{"formula": "LiGaGeSeS3", "sg": "P1", "xc": "DFT-LDA", "remark": "doubtful", "hole mass (harmonic mean over directions) [m_e]": 0.634}
{"formula": "Nb4Se3S", "sg": "P-6m2", "xc": "HSE12s+SOC", "volume [Å³/atom]": 16.9}
{"formula": "Pd5In", "sg": "R32", "xc": "DFT (r2SCAN)", "energy of formation [eV/atom]": -0.33}
{"formula": "K2HgSiS3Se", "sg": "Cm", "xc": "r2SCAN+D3(BJ)-ATM", "static permittivity": 10.1}
{"formula": "Mg3Ir2RhSn3", "sg": "P-62m", "xc": "hybrid DFT (HSE06)", "computed band gap [eV]": 0.00}
{"formula": "CdZn3SeTe3", "sg": "R3m", "xc": "hybrid DFT (HSE06)", "computed band gap [eV]": 1.81}
{"formula": "AlSn3Cu2", "sg": "Fmm2", "case": "uniaxially strained by -2.4% along [010]", "xc": "DFT (r2SCAN)", "lowest optical phonon at the zone centre (negative if imaginary) [cm⁻¹]": 72.48}
{"formula": "Na3Ca3AsSb2", "sg": "P-62m", "xc": "PBEsol+D3(BJ)", "volume [Å³/atom]": 25.4}
{"formula": "Ti4Cd3", "sg": "P6/mmm", "xc": "PBEsol+SOC", "density of states within about 0.2 eV of the Fermi level [states/eV per atom]": 1.291, "largest spin moment on one atom [μB]": 0.345, "largest orbital moment on one atom, in size [μB]": 0.006}
{"formula": "ZrTiSi", "sg": "Fmmm", "xc": "hybrid DFT (HSE06)", "energy of formation [eV/atom]": -0.76}
{"formula": "VNi5", "sg": "Cmmm", "xc": "DFT (PBEsol)", "density of states within about 0.2 eV of the Fermi level [states/eV per atom]": 1.095, "shear modulus (Hill average) [GPa]": 106.7, "Young's modulus (Hill average) [GPa]": 278.6, "Poisson's ratio (Hill average)": 0.305, "longitudinal speed of sound in a polycrystal [km/s]": 6.510, "transverse speed of sound in a polycrystal [km/s]": 3.449}
{"formula": "Ni8Al3C", "sg": "P422", "xc": "BEEF-vdW", "volume [Å³/atom]": 11.6}